According to r2SCAN with half a core hole, an O atom (neighbours Zn at 1.95 Å (which has 4 O), Zn at 1.99 Å (4 O), Zn at 2.01 Å (4 O), Zn at 2.11 Å (4 O)) in amorphous indium gallium zinc oxide with an atomic ratio of In:Ga:Zn = 1:3:6 (sample 6, generated by quenching, no defect introduced, smeared by 1 eV, energy axis anchored to the peak position measured for ZnO) (remark: such values missed their lab check; a learned potential made the glass) has an O K-edge XANES onset energy at σ = 0.25 Mb of 531.97 eV, an O K-edge absorption centroid position in the 528–548 eV window of 538.67 eV, an oxygen K-edge absorption peak energy (1st of 3 peaks) of 534.5 eV, a photon energy of O K-edge absorption peak 2 of 3 of 536.7 eV and an O K-edge XAS peak energy E_peak (3rd of 3) of 546.1 eV.
According to r²SCAN, an O atom (of a hydroxyl; neighbours Zn at 2.04 Å (which has 4 O), Zn at 2.08 Å (4 O), Zn at 2.15 Å (4 O); H at 0.983 Å; 0.98 Å from the defect) at interstitial H (charge +1; as a hydroxyl; nearest metals Zn at 2.4 Å, Zn at 2.5 Å, Zn at 2.5 Å, Ga at 3.0 Å and Zn at 3.0 Å) in amorphous ternary oxide containing gallium and zinc in a mole ratio of 1 to 1 (remark: not checked against measurements; a learned potential made the glass; without the cell's charged background, about 0.2 eV higher per unit of positive charge; with the core hole its sign may differ) has an initial-state O 1s core-level binding energy shift relative to the O average in the defect-free film of 1.09 eV and an initial-state O 1s core-level binding energy shift relative to the same atom in the defect-free structure of 1.89 eV.